Computed values

r²SCAN gives Al migration by the interstitial mechanism in ZrB2 (space group P6/mmm) a magnetic moment of Al in the lowest-energy state of 0.0 Bohr magnetons, a relaxation volume in the lowest-energy state of 24.0 Å^3, a d_min(Al-B) in the lowest-energy configuration of 2.05 Å and a d_min(Al-Zr) in the lowest-energy configuration of 2.63 Å.